With transition-state theory on r2SCAN+rVV10, we obtain for the reaction [C4H9O3P]H* + MoOCl4 → [C4H9O3P]MoOCl3* + HCl at a full inhibitor layer of butylphosphonic acid (bound by BuPO3H2 → PC4H10O3* + ½ H2; 5.9 per nm²), less one molecule per cell, on clean Mo(110) surface (1.54 nm² periodic slab, gas held at 10 Pa) (remark: not checked against measurements; each molecule is taken to wait as the bound ion; from a constrained structure, not a true saddle; its electronic state is in doubt; the adsorbed precursor is ionized, so this holds only at about one per cell; the reference layer relaxed to a lower form; with estimated vibrations) a lg(A/s⁻¹) for the forward reaction of the adsorbed reactant, T = 400 °C of 12.2 and a log10 of the rate constant from the adsorbed state in s⁻¹ at 400 °C of -12.7.